DFT results

| formula | space group | system | method | remark | result |
|---|---|---|---|---|---|
| scheelite-type SrMoO4 | I41/a | Sn substituting for Mo, 1 in 4 | HSE12 | - | calculated electronic gap between occupied and empty levels 2.813 eV; net spin magnetization integrated over the cell 2 μB; largest atomic spin magnetic moment 0.742 μB |
| Ge5Si | P-6m2 | Al-for-Si substitution, substitution level 1/8 | PBEsol | - | calculated electronic gap between occupied and empty levels 0.000 eV |
| Ga5AlAs4Sb2 | P3m1 | Bi-for-Sb substitution (next to 4 Ga), substitution level 1/8 | PBEsol+D3(BJ) | - | calculated electronic gap between occupied and empty levels 0.000 eV |
| LiGaSi | F-43m | - | PBEsol | - | calculated electronic gap between occupied and empty levels 0.046 eV |
| Ta2O5 | Pmmn | Pt-for-Ta substitution, dopant: Pt, 25% | HSE06 | doubtful: a hybrid seldom loses a moment, so this one has probably kept a false state from its start | calculated electronic gap between occupied and empty levels 0.000 eV; net spin magnetization integrated over the cell 0.000 μB; largest atomic spin magnetic moment 0.001 μB |
| Sr2Hf3O8 | C2/m | P-for-O substitution (site 2 of 3), substitution level 1/16 | DD-RSH-CAM | - | calculated electronic gap between occupied and empty levels 3.055 eV; net spin magnetization integrated over the cell 1 μB; largest atomic spin magnetic moment 0.345 μB |
| Zn2Si2PAs3 | C2 | Te-for-P substitution, substitution level 1/4 | HSE06 | - | calculated electronic gap between occupied and empty levels 0.000 eV |
| CdHg6Te7 | Cm | Br substituting for Te (site 6 of 7), 1 in 21 | r2SCAN | - | calculated electronic gap between occupied and empty levels 0.000 eV |
| D019 Ti3Al | - | Au-for-Ti substitution, substitution level 1/18 | HSE06 | - | calculated electronic gap between occupied and empty levels 0.000 eV |
| GeSi11 | C222 | neutral vacancy on the Si sublattice (site 3 of 5), 24 atoms per supercell | HSE06 | - | calculated electronic gap between occupied and empty levels 0.000 eV |
| BaCu3O4 | Cmmm | Rb-for-Ba substitution, substitution level 1/4 | r2SCAN | - | calculated electronic gap between occupied and empty levels 0.000 eV |
| Cd2OS | I-42d | P-for-S substitution, dopant: P, 25% | WC | - | calculated electronic gap between occupied and empty levels 0.000 eV |
| WO3 | P-42_1m | Au-for-W substitution, substitution level 1/8 | DD-r²SCANH | - | calculated electronic gap between occupied and empty levels 0.000 eV |
| Si-III | - | substitutional C, substitution level 1/64 | r²SCAN+SOC | - | calculated electronic gap between occupied and empty levels 0.000 eV |
| tetragonal PbTiO3 | - | Si-for-Pb substitution, substitution level 1/8 | r²SCAN0 | - | calculated electronic gap between occupied and empty levels 2.442 eV |
| langasite-type Sr3Fe3Si2SbO14 | - | Mn-for-Fe substitution, substitution level 1/6 | r2SCAN | not the ground state; doubtful: two programs disagree under PBEsol | calculated electronic gap between occupied and empty levels 1.042 eV |
| InGaAs2 | Pmm2 | neutral In on the As site (next to 4 Ga), 24 atoms per supercell | PBEsol | - | calculated electronic gap between occupied and empty levels 0.000 eV |
| Ca4Bi6O13 | Pm | K-for-Ca substitution, substitution level 1/8 | GW (G0W0 from r²SCAN) | - | calculated electronic gap between occupied and empty levels 1.618 eV |
| Rb2NaMnO4 | P2_1/m | Tc-for-Mn substitution, substitution level 1/4 | DD-RSH-CAM | - | calculated electronic gap between occupied and empty levels 4.169 eV; largest atomic spin magnetic moment 2.327 μB |
| AgCu2BiF8 | I422 | Fe-for-Cu substitution, substitution level 1/4 | HSE06 | - | calculated electronic gap between occupied and empty levels 1.522 eV; net spin magnetization integrated over the cell 7 μB; largest atomic spin magnetic moment 3.532 μB |
| RbLiSnF6 | P312 | neutral vacancy on the F sublattice, 27 atoms per supercell | DD-RSH-CAM | - | calculated electronic gap between occupied and empty levels 5.636 eV; net spin magnetization integrated over the cell 1 μB; largest atomic spin magnetic moment 0.166 μB |
| Sn5GeSe6 | C2/m | neutral Sn on the Se site (site 1 of 2), 36 atoms per supercell | HSE06 | - | calculated electronic gap between occupied and empty levels 0.000 eV; largest atomic spin magnetic moment 0.000 μB |
| Ag2HgSiSe3Te | Cm | Sb-for-Se substitution (site 2 of 2), substitution level 1/12 | optPBE-vdW | - | calculated electronic gap between occupied and empty levels 0.000 eV |
| SnSb2Te4 | R-3m | Cd-for-Sn substitution, substitution level 1/4 | rVV10 | - | calculated electronic gap between occupied and empty levels 0.200 eV |